DFT results

transition-state theory on rev-vdW-DF2//r2SCAN+rVV10 gives tricarbonyl(trimethylenemethane)ruthenium adsorbed on OCH3-terminated α-cristobalite SiO2(101) (4.9 OCH3/nm²) (1.63 nm² cell, gas at 10 Pa) (remark: not checked against measurements) a log10 of the equilibrium site occupancy (fraction of sites) by the intact molecule at 250 °C, neglecting reactions of -9.8.
transition-state theory on rev-vdW-DF2//r2SCAN+rVV10 predicts that (cyclopentadienyl)tris(dimethylamido)hafnium adsorbed on a full inhibitor layer of butanethiol (bound by BuSH → C4H9S* + ½ H2; 6.1 per nm²) on bare W(110) (1.48 nm² cell, gas at 10 Pa) (remark: not checked against measurements; with estimated vibrations) has a log10 of the equilibrium site occupancy (fraction of sites) by the intact molecule at 250 °C, neglecting reactions of -11.6.
transition-state theory on HSE06-D3(BJ)//r2SCAN+rVV10 gives MoO2Cl2 adsorbed on a full inhibitor layer of 3-hexyne (bound by hexyne + H* → C6H11*; 2.5 per nm²), less one molecule per cell, on amorphous HfO2 with 6.7 OH per nm² (1.19 nm² cell, gas at 10 Pa) (remark: not checked against measurements; one patch of a glass that a learned potential made; with estimated vibrations) a log10 of the equilibrium site occupancy (fraction of sites) by the intact molecule at 400 °C, neglecting reactions of -6.5.
transition-state theory on rev-vdW-DF2//r2SCAN+rVV10 predicts that (cyclopentadienyl)tris(dimethylamido)hafnium adsorbed on a full inhibitor layer of butyltrihydroxysilane (bound by Si(nBu)(OH)3 → SiC4H11O3* + ½ H2; 5.1 per nm²) on bare ruthenium(0001) (1.57 nm² cell, gas at 10 Pa) (remark: not checked against measurements; with estimated vibrations) has a log10 of the equilibrium site occupancy (fraction of sites) by the intact molecule at 250 °C, neglecting reactions of -9.9.